Simulation summary

1. RuCuAl (#216): LDA formation energy per atom 0.33 eV atom⁻¹
2. TiCr4C5 (#166): PET-OMat-S (machine-learned potential) formation energy per atom -0.08 eV atom⁻¹
3. PbCd2V2O8 (#166): PBE+U formation energy per atom -1.92 eV atom⁻¹
4. Li2InN (Cmcm): PET-MAD-S 1.6 (machine-learned potential) (remark: doubtful: it relaxed to a cell whose proportions differ from the given one's by over 8%) formation energy per atom -0.27 eV atom⁻¹
5. TiNbO4 (#65): r2SCAN formation energy per atom -3.09 eV atom⁻¹
6. W3O5Se4 (#38): PBE (remark: doubtful: it includes the strain energy of another functional's geometry) formation energy per atom -1.10 eV atom⁻¹
7. ScBi2AlO6 (#146): PBEsol formation energy per atom -2.33 eV atom⁻¹
8. Pt2Sn3 (#194): PBEsol formation energy per atom -0.54 eV atom⁻¹
9. Sc3Mn3Sn2 (#187): PBEsol (remark: doubtful: it includes the strain energy of another functional's geometry) formation energy per atom -0.12 eV atom⁻¹
10. Hg2Mg4Se5Te (#156): SevenNet-l3i5 (machine-learned potential) formation energy per atom -0.85 eV atom⁻¹
11. Li3Ca3CdPb (#166): MACE-MPA-0 (machine-learned potential) formation energy per atom -0.14 eV atom⁻¹
12. NiAl (Pnma): PBEsol formation energy per atom -0.58 eV atom⁻¹ [experiment: NiAl (Pm-3m): formation enthalpy = -118 kJ/mol]
13. Ti2RuIrO8 (#35): revTPSS (remark: doubtful: it includes the strain energy of another functional's geometry) formation energy per atom -1.86 eV atom⁻¹
14. ordered PbS0.5Se0.25Te0.25 (#6): optB88-vdW formation energy per atom -0.63 eV atom⁻¹
15. ordered MnHf0.5Ti0.5O3 (#146): LAK (remark: doubtful: it includes the strain energy of another functional's geometry) formation energy per atom -2.98 eV atom⁻¹
16. NbC (#187): MACE-MPA-0 (machine-learned potential) formation energy per atom -0.20 eV atom⁻¹ [experiment: NbC (Fm-3m): formation enthalpy = -33.3 kcal/mol]
17. K3MnTi7O17 (Cm): PBE+U formation energy per atom -3.18 eV atom⁻¹
18. TiMoC2 (#166): PET-OMat-S (machine-learned potential) formation energy per atom -0.48 eV atom⁻¹
19. Zr2SnHfO8 (#121): MACE-MPA-0 (machine-learned potential) formation energy per atom -3.09 eV atom⁻¹
20. Eu2YNi9Ga6 (#191): PBE+U formation energy per atom -0.45 eV atom⁻¹
21. Sr2HfSnO6 (#87): PBEsol (remark: doubtful: it includes the strain energy of another functional's geometry) formation energy per atom -2.91 eV atom⁻¹
22. CaLiBi (#129): PBEsol formation energy per atom -0.83 eV atom⁻¹
23. ordered BaZr0.5Ti0.5O3 (#123): rSCAN (remark: doubtful: it includes the strain energy of another functional's geometry) formation energy per atom -3.51 eV atom⁻¹
24. GeBi2Se2Te2 (#166): WC (remark: doubtful: it includes the strain energy of another functional's geometry) formation energy per atom -0.04 eV atom⁻¹